Mo₄ReSi₃ (space group I4/mcm), (210) surface plane / r²SCAN / vacuum work function 4.50 eV
RhSi₂ (space group Fm-3m), (111) surface plane / r²SCAN / vacuum work function 5.13 eV
YIr3B (space group Pm-3m), (110) surface / r2SCAN+rVV10 / vacuum work function 4.55 eV
PtCu₄ (space group I4/m), (101) surface plane / r²SCAN / vacuum work function 4.55 eV